DFT results

bare monoclinic HfO2(001), N atom (bonded to 3 Si) of intact adsorbed trisilylamine, coverage 0.95 per nm²
functional: PBEsol ΔSCF on r2SCAN+rVV10 geometries
remark: its lab check passed, but had no case like this; the surface is metastable, as it has a lower form; at best metastable, as a reacted form is lower; a bond of the surface opens
E_B(N 1s) (adsorbate-free surface E_vac = 0, calibrated to one experimental line): 403.43 eV

bare (0001) β-Si3N4, N atom (bonded to 2 H and N, and to Si of the surface; donating 2 H bonds to N) of intact adsorbed N2H4, adsorbed at a surface density of 0.67 × 10¹⁴ per cm²
functional: HSE06 ΔSCF on r2SCAN+rVV10 geometries
remark: its lab check passed, but had no case like this; the surface is metastable, as it has a lower form
E_B(N 1s) (adsorbate-free surface E_vac = 0, calibrated to one experimental line): 406.90 eV
N 1s core-level shift with respect to the substrate line: 4.24 eV

nitrided SiO2 layer on (001)-oriented Si, N atom (bonded to 3 Si at 1.73 to 1.77 Å; 2.8 Å from the defect's centre; 0.3 Å into the amorphous SiO2 from the interface) at a regular Si-Si bond with added S (charge 0; 0.9 Å into the Si from the interface) in a stack
functional: r2SCAN ΔSCF on HSE06 geometries
remark: atoms' shifts narrowly missed their lab check; one small model of the interface
Si-VBM-referenced N 1s binding energy E_b with single-line calibration to experiment: 397.24 eV

hydroxylated anatase TiO2(001) surface (4.7 terminal OH/nm²), N atom (bonded to 2 C and Si) of intact adsorbed SiMe2(NMe2)2, adsorbed at a surface density of 0.78 × 10¹⁴ per cm²
functional: HSE06 ΔSCF on r2SCAN+rVV10 geometries
remark: its lab check passed, but had no case like this; the real surface's full reconstruction is left out; at best metastable, as a reacted form is lower
E_B(N 1s) (adsorbate-free surface E_vac = 0, calibrated to one experimental line): 403.94 eV

clean (110) surface of tantalum, N atom (bonded to 2 C and Hf, and to Ta of the surface; one of 2 alike) of intact adsorbed HfCp(NMe2)3, adsorbed at a surface density of 0.81 × 10¹⁴ per cm²
functional: RPBE ΔSCF on r2SCAN+rVV10 geometries
remark: its lab check passed, but had no case like this; partly dissociated, with a bond stretched by over 18%
N 1s core-level binding energy (CLBE, Fermi-level reference, aligned to one measured peak): 398.74 eV

bare Rh(111), N atom (in a molecule with no bond to the surface; bonded to 2 C and Si) of intact adsorbed SiH3(NiPr2), coverage 1.01 per nm²
functional: r2SCAN ΔSCF on r2SCAN+rVV10 geometries
remark: its lab check passed, but had no case like this; at best metastable, as a reacted form is lower; the hole is probably overscreened in this small cell
N 1s core-level binding energy (CLBE, Fermi-level reference, aligned to one measured peak): 397.91 eV

clean (100) surface of TiN, N atom (in C4H10N; bonded to 2 C, and to Ti of the surface) of the adsorbed product of the step Ta(NtBu)(NEt2)3 → Ta(NtBu)(NEt2)2* + NEt2*, adsorbed at a surface density of 0.86 × 10¹⁴ per cm²
functional: r2SCAN ΔSCF on r2SCAN+rVV10 geometries
remark: its lab check passed, but had no case like this; the product may have lower forms; the hole is probably overscreened in this small cell
N 1s core-level binding energy (CLBE, Fermi-level reference, aligned to one measured peak): 397.87 eV
N 1s core-level shift with respect to the substrate line: 0.65 eV
relaxation contribution to the N 1s chemical shift with respect to the substrate peak: 0.96 eV

fluorinated ZnO(10-10) surface of wurtzite, 11.9 F per nm², N atom (bonded to 2 C, and to Zn of the surface) of intact adsorbed pyridine, adsorbed at a surface density of 0.75 × 10¹⁴ per cm²
functional: HSE06 ΔSCF on r2SCAN+rVV10 geometries
remark: its lab check passed, but had no case like this; the surface is metastable, as it has a lower form; a bond of the surface opens
E_B(N 1s) (adsorbate-free surface E_vac = 0, calibrated to one experimental line): 406.67 eV

SiO2(101) (α-cristobalite, single SiOH: 4.9 nm⁻²), N atom (in a molecule with no bond to the surface; bonded to 2 C and Si; accepting an H bond from O) of intact adsorbed SiH3(NEt2), adsorbed at a surface density of 0.61 × 10¹⁴ per cm²
functional: r2SCAN ΔSCF on r2SCAN+rVV10 geometries
remark: its lab check passed, but had no case like this
E_B(N 1s) (adsorbate-free surface E_vac = 0, calibrated to one experimental line): 404.40 eV

clean (110) surface of InP, N atom (in C2H6N; bonded to 2 C, and to P of the surface) of reacted Sn(NMe2)4 (split into C6H18N3Sn (on In) and C2H6N (on P)), adsorbed at a surface density of 0.68 × 10¹⁴ per cm²
functional: HSE06 ΔSCF on r2SCAN+rVV10 geometries
remark: its lab check passed, but had no case like this; other products may be lower
E_B(N 1s) (adsorbate-free surface E_vac = 0, calibrated to one experimental line): 403.73 eV

bare β-Ga2O3(010), N atom (bonded to 2 H and C, and to Ga of the surface; donating an H bond to O) of intact adsorbed aniline, coverage 0.73 per nm²
functional: r2SCAN ΔSCF on r2SCAN+rVV10 geometries
remark: its lab check passed, but had no case like this; the surface is metastable, as it has a lower form
E_B(N 1s) (adsorbate-free surface E_vac = 0, calibrated to one experimental line): 406.16 eV

H-terminated Ge(111) (one H per top-layer Ge atom), N atom (in C6H18HfN3; bonded to 2 C and Hf; one of 3 alike) of the adsorbed product of the step Ge-H* + Hf(NMe2)4 → Ge-Hf(NMe2)3* + HNMe2, adsorbed at a surface density of 0.80 × 10¹⁴ per cm²
functional: r2SCAN ΔSCF on r2SCAN+rVV10 geometries
remark: its lab check passed, but had no case like this; the product may have lower forms
E_B(N 1s) (adsorbate-free surface E_vac = 0, calibrated to one experimental line): 403.04 eV

clean (111) surface of aluminum, N atom (in H3N2; bonded to H and N, and to 2 Al of the surface) of the adsorbed product of the step N2H4 → NHNH2* + H* (N2H4 dissociates at a bond to H), adsorbed at a surface density of 0.91 × 10¹⁴ per cm²
functional: PBEsol ΔSCF on r2SCAN+rVV10 geometries
remark: its lab check passed, but had no case like this; the product may have lower forms
N 1s core-level binding energy (CLBE, Fermi-level reference, aligned to one measured peak): 400.00 eV

bare GaN(10-10), surface N atom (bonded to 3 Ga, and to Ge of the adsorbate; level with the adsorbate-free surface's top heavy atom) beside reacted GeH4 (split into GeH3 (on N) and H (on Ga)), coverage 1.01 per nm²
functional: PBEsol ΔSCF on r2SCAN+rVV10 geometries
remark: its lab check passed, but had no case like this; other products may be lower
E_B(N 1s) (adsorbate-free surface E_vac = 0, calibrated to one experimental line): 402.61 eV
N 1s core-level shift with respect to the substrate line: 0.53 eV

amorphous Al2O3 surface with OH at an areal density of 7.2 nm⁻², N atom (in C8H25N4Zr; bonded to H, 2 C and Zr) of reacted Zr(NMe2)4 (turned into C8H25N4Zr (with H from the slab, on O)), adsorbed at a surface density of 0.45 × 10¹⁴ per cm²
functional: r2SCAN ΔSCF on r2SCAN+rVV10 geometries
remark: its lab check passed, but had no case like this; one small patch, and a learned potential made the glass; the surface is metastable, as it has a lower form; other products may be lower
E_B(N 1s) (adsorbate-free surface E_vac = 0, calibrated to one experimental line): 404.43 eV

o-phase Hf0.5Zr0.5O2 MIM stack (TiN(111) electrodes, O excess of 5.6 atoms nm⁻²), N atom (bonded to 3 Ti at 1.93 to 2.00 Å and 1 Hf at 2.08 Å; 2.3 Å from the defect's centre; 0.7 Å outside the electrode's outer plane that the polarization points towards) at interstitial F (1.6 Å into the electrode from the electrode's outer plane that the polarization points towards) in a stack
functional: LAK ΔSCF on r2SCAN geometries
remark: atoms' shifts narrowly missed their lab check; one small model of the interface; the oxide has a head-to-head domain wall; includes a wider rearrangement of the stack; atoms move off their sites; the defect has rebonded away from its first site
N 1s core-electron binding energy (CEBE) from the Fermi level, with one-line calibration to experiment: 395.89 eV
ΔBE of N 1s (reference: mean line inside the electrode, defect absent): -1.01 eV

dimerized Si(100) (2×1) with a monolayer of F, one on each dimer atom, N atom (in C2H8NSi; bonded to 2 C and Si) of reacted SiH3(NMe2) (split into C2H8FNSi (with F from the slab, with no bond to the surface) and H (on Si)), adsorbed at a surface density of 0.85 × 10¹⁴ per cm²
functional: PBEsol ΔSCF on r2SCAN+rVV10 geometries
remark: its lab check passed, but had no case like this; other products may be lower
E_B(N 1s) (adsorbate-free surface E_vac = 0, calibrated to one experimental line): 404.49 eV

clean (10-10) surface of AlN, surface N atom (bonded to 3 Al, and to Ga of the adsorbate; 0.1 Å above the adsorbate-free surface's top heavy atom; one of 2 alike) beside reacted GaEt3 (split into C4H10Ga (on Al and N) and C2H5 (on Al)), adsorbed at a surface density of 1.08 × 10¹⁴ per cm²
functional: PBEsol ΔSCF on r2SCAN+rVV10 geometries
remark: its lab check passed, but had no case like this; other products may be lower
E_B(N 1s) (adsorbate-free surface E_vac = 0, calibrated to one experimental line): 401.54 eV
N 1s core-level shift with respect to the substrate line: 0.19 eV

clean (100) surface of copper, N atom (bonded to 2 H, and to 2 Cu of the surface) of intact adsorbed NH2, adsorbed at a surface density of 0.99 × 10¹⁴ per cm²
functional: r2SCAN ΔSCF on r2SCAN+rVV10 geometries
N 1s core-level binding energy (CLBE, Fermi-level reference, aligned to one measured peak): 397.55 eV

amorphous SiO2 between TiN(001) electrodes with 1.7 more O per nm², N atom (bonded to 6 Ti at 2.06 to 2.19 Å; 2.0 Å from the defect's centre; 4.2 Å into the electrode from the electrode's other outer plane) at interstitial H (3.2 Å into the electrode from the electrode's outer plane) in a stack
functional: r2SCAN ΔSCF
remark: atoms' shifts narrowly missed their lab check; one small model of the interface
N 1s core-electron binding energy (CEBE) from the Fermi level, with one-line calibration to experiment: 397.02 eV
ΔBE of N 1s (reference: mean line inside the electrode, defect absent): -0.21 eV

amorphous InGaZnO4 surface with OH at an areal density of 6.9 nm⁻², N atom (in C6H16HfN2; bonded to 2 C and Hf) of the adsorbed product of the step O-H* + O-Hf(NEtMe)3* → (O)2Hf(NEtMe)2* + HNEtMe (earlier: Hf(NEtMe)4 binds at O-H and loses NEtMe as HNEtMe), adsorbed at a surface density of 0.86 × 10¹⁴ per cm²
functional: HSE06 ΔSCF on r2SCAN+rVV10 geometries
remark: its lab check passed, but had no case like this; one small patch, and a learned potential made the glass; the surface is metastable, as it has a lower form; the product may have lower forms
E_B(N 1s) (adsorbate-free surface E_vac = 0, calibrated to one experimental line): 402.97 eV

clean (100) surface of MgO, N atom (bonded to 2 C and Hf) of intact adsorbed Hf(NEtMe)4, adsorbed at a surface density of 0.71 × 10¹⁴ per cm²
functional: HSE06 ΔSCF on r2SCAN+rVV10 geometries
remark: its lab check passed, but had no case like this
E_B(N 1s) (adsorbate-free surface E_vac = 0, calibrated to one experimental line): 401.75 eV

amorphous Al2O3 film on amorphous InGaZnO4, added N atom (bonded to 1 Ga at 1.87 Å, 1 Al at 1.98 Å and 2 In at 2.09 to 2.20 Å; 0.6 Å into the amorphous InGaZnO4 from the interface) at an O vacancy with 2 N in place of 2 O beside it (charge +2; 0.8 Å into the amorphous InGaZnO4 from the interface) in a stack
functional: HSE06 ΔSCF
remark: atoms' shifts narrowly missed their lab check; one small model of the interface; includes a wider rearrangement of the stack
N 1s core-level binding energy referenced to the a-InGaZnO4 VBM (calibrated against one experimental line): 393.69 eV